crystal, space group, method, directional harmonic mean hole mass ⟨1/m_h*⟩⁻¹ [m_0], modulus of rigidity (Hill average) [GPa], Hill Young's modulus E_H [GPa], ν_VRH, aggregate compressional wave velocity V_P [km s⁻¹]
YSO, Cmce, DFT (PBEsol), 0.584, 55.00, 141.6, 0.287, 6.261